First-principles data

## 5-layer stack of BN in Ab Ca Bc Ca Ab stacking, sites lettered from the bottom, anions in capitals
HSE06 on r²SCAN+rVV10 geometries results
remark: not checked against measurements
conduction band minimum relative to the vacuum above (at M): -0.884 eV
share of the conduction band minimum on layer 1 from the bottom: 16 %
share of the conduction band minimum on layer 2 from the bottom: 22 %
share of the conduction band minimum on layer 3 from the bottom: 24 %
share of the conduction band minimum on layer 4 from the bottom: 22 %
share of the conduction band minimum on layer 5 from the bottom: 16 %

## amorphous InGaZnO4 quenched at 270 K/ps, In atom (bonded to 5 O; to 6 O without the defect; 2.59 Å from the defect) at an O vacancy holding one H (charge -1; as H on metal; the missing O was bonded to 1 In, 1 Ga and 2 Zn; nearest metals Zn at 1.7 Å, Zn at 1.8 Å, Ga at 1.8 Å, In at 2.6 Å and Zn at 3.3 Å)
HSE06 on r²SCAN geometries results
remark: such values missed their lab check, which had only other elements; a learned potential made the glass; it may ionize in a larger cell; metals trap two of the electrons, and in HSE06 such forms are almost never as stable as charge +1
quadrupole coupling C_Q of ¹¹⁵In: -310 MHz

## B at the Σ9 (221)[1-10] symmetric tilt grain boundary in fcc Cu, 1.3 solute atoms per nm²
DFT (PBEsol) results
remark: the same calculation in r2SCAN missed its lab check
segregation energy from its most stable site in bulk Cu (negative if bound) (most stable site): -1.43 eV

## calcium- and hafnium-codoped wurtzite Al0.67Sc0.33N, with 8.33% and 8.33% of cation sites occupied, respectively, stress-free, one quasi-random Al24Sc16Hf4Ca4N48 cell, single domain
hybrid DFT (HSE06) results
remark: the same calculation in r2SCAN+rVV10 missed its lab check; functionals disagree widely
piezoelectric constant d33,f of a clamped film (along c): 21.49 pm/V

## the gas-phase reaction Zr(CH3O)(MeCp)2(CH3) → Zr(CH3O)(MeCp)(CH3) + MeCp
optB88-vdW//PBE0-D3(BJ) results
remark: not checked against measurements
reaction enthalpy at 298 K: 369.7 kJ/mol

## gas-phase reaction SiI4 + HF → SiFI3 + HI
ωB97M-V//PBE0-D3(BJ) results
remark: not checked against measurements; the barrier from the reactants' complex may be much higher
activation enthalpy at 298 K (one step, from separated reactants): 120.1 kJ/mol
Gibbs energy of activation at 298 K and 1 bar (one step, from separated reactants): 156 kJ/mol
Gibbs energy of activation at 500 K and 1 bar (one step, from separated reactants): 181 kJ/mol
Gibbs energy of activation at 700 K and 1 bar (one step, from separated reactants): 206 kJ/mol

## orthorhombic LuPtGa (Pnma), r2SCAN structure, axes b < a < c
DFT (r2SCAN) results
ballistic conductance per area (across the (001) plane): 0.390 ×10¹⁵ S/m²
ballistic conductance per area (across the (100) plane): 0.594 ×10¹⁵ S/m²
ballistic conductance per area (across the (010) plane): 0.529 ×10¹⁵ S/m²
ballistic conductance per area (across the (110) plane): 0.576 ×10¹⁵ S/m²
ballistic conductance per area (across the (101) plane): 0.544 ×10¹⁵ S/m²
ballistic conductance per area (across the (011) plane): 0.503 ×10¹⁵ S/m²

## monoclinic HfZrO4 (Pc), substitutional gold impurity at the hafnium site (Au_Hf), polar orthorhombic phase, Hf and Zr in alternate (001) planes, charge -3, atom: Zr with 7 O at 2.04 to 2.31 Å and 1 Au at 2.84 Å, 2.8 Å from the defect
HSE06 ΔSCF on r²SCAN geometries results
remark: such values missed their lab check, which had only other elements
core-level Zr 3d binding-energy shift (relative to the perfect crystal): -0.62 eV

## amorphous Si-O-C network in which 9% of the atoms are C and none are H (model stoichiometry Si42C10O64), reaction Si-C + HF → Si-F + H-C of one molecule with one Si-C bond, at one 1.97 Å bond picked for a low transition state, with the attacked Si bonded to 2 O and 2 C, and the leaving C to 4 Si at angles of 84°, 104° and 129° to the bond
r²SCAN+rVV10 results
remark: barely checked against measurements; the glass is a bond-switching model; probably about 0.2 eV too low, to judge by coupled cluster on molecules
transition-state energy (relative to the free gas and the empty glass): 0.72 eV
activation barrier (from the molecule's lowest state beside the bond): 1.29 eV

## amorphous HfO2 surface with an OH density of 6.7 nm⁻², HfCl4 adsorbed on a full inhibitor layer of CF3COOH (bound by CF3COOH + OH* → C2O2F3* + H2O; 4.2 per nm²), less one molecule per cell,, 1.19 nm² cell, gas at 10 Pa
transition-state theory on HSE06-D3(BJ)//r²SCAN+rVV10 results
remark: not checked against measurements; one patch of a glass that a learned potential made; with estimated vibrations
log10 of the equilibrium fractional coverage by the intact molecule, ignoring reactions (250 °C): -6.7

## gas-phase reaction e + SbF → Sb⁺ + F + 2e
r²SCAN-D4//ωB97X-D3(BJ) results
remark: not checked against measurements; an atom's spin-orbit lowering may be too small
thermochemical threshold energy at 0 K: 13.08 eV

## bare Mo(110), HfCl4 adsorbed on a full inhibitor layer of pyridine (bound by pyridine → C5H4N* + ½ H2; 4.6 per nm²), 1.54 nm² cell, gas at 10 Pa
transition-state theory on rev-vdW-DF2//r²SCAN+rVV10 results
remark: not checked against measurements; with estimated vibrations
log10 of the equilibrium fractional coverage by the intact molecule, ignoring reactions (250 °C): -11.1

## dissociation of adsorbed CH2C into adsorbed CH2 and adsorbed atomic carbon on the Si-terminated (111) surface of C54 TiSi2
harmonic transition-state theory on rev-vdW-DF2 results
remark: this method missed its lab check on barriers; the surface itself rearranges
log10 of the backward rate constant in s⁻¹ (300 °C, per site at unit coverages): 2.4

## W(110) with Mn in a quarter of its top layer
DFT (PBEsol) results
remark: the added element's arrangement is assumed
d-band centre of top-layer Mn relative to the Fermi level: -0.40 eV
d-band centre of top-layer W relative to the Fermi level: 0.00 eV

## trigonal SiO2 (P3_121), α-quartz structure, in tension along [2-1-10], other stresses relaxed
DFT (r2SCAN) results
remark: past the first instability in r2SCAN
transverse strain (along [01-10], at 35% tensile strain): -1.0 %
transverse strain (along [01-10], at 36.2% tensile strain): -1.2 %

## aqueous cleavage of the Si-Si bond of SiH(OSiH3)(SiH3)-SiH3 (a cluster model of silicon's native oxide) by HF, 3 further explicit waters, etchant at 1 mol/L, associative path
ωB97M-V/SMD//B3LYP-D4 results
remark: this method missed its lab check
Gibbs energy barrier at 25 °C (largest rise from the reactants or any minimum reached first): 86.4 kJ/mol
log10 of the Eyring rate per bond in s⁻¹ (25 °C, 1 mol/L of etchant): -2.3
log10 of the second-order Eyring rate constant per bond in L mol⁻¹ s⁻¹ (25 °C, dilute limit): -2.3